Calculated properties

According to PBE, SbAlPAs (No. 156) (remark: without LO-TO splitting) has a highest zone-center phonon of 470 cm-1.
At the PET-OMat-S (machine-learned potential) level, Ti$_{2}$Ga (No. 194) (at 2.5 GPa) (remark: without LO-TO splitting) shows a highest zone-center phonon of 297 cm-1.
At the PBE+D3(BJ) level, FeNbSe$_{4}$ (No. 8) (+1% biaxial strain in the (100) plane) shows a density of states at the Fermi level of 0.315 states/eV per atom, an energy relative to the unstrained cell of 2.014 meV/atom and a mean in-plane stress, positive in tension of 1.637 GPa.
At the PET-OMat-S (machine-learned potential) level, Y6ScInN8 (P2/m) shows a formation energy of -1.54 eV/atom.
At the PBEsol level, SnSiO$_{4}$ (No. 31) (+1.5% biaxial strain in the (100) plane) shows a lattice constant a of 2.934 Å, a lattice constant b of 9.241 Å, a lattice constant c of 4.496 Å, a density of 5.742 g/cm³, a mean distance to the nearest neighbour of 1.877 Å and a shortest distance from Sn to its first shell of neighbours of 2.006 Å.
At the MACE-MPA-0 (machine-learned potential) level, GeSi$_{3}$O$_{8}$ (No. 5) (-1.6% biaxial strain in the (100) plane) shows an energy relative to the unstrained cell of 1.035 meV/atom and a mean in-plane stress, positive in tension of -0.664 GPa.
According to r2SCAN, RbH$_{8}$ScN$_{4}$ (No. 85) has a theoretical smallest direct gap of 3.594 eV.
According to PBEsol, Mg$_{2}$STe (No. 160) has a bulk modulus of 44 GPa.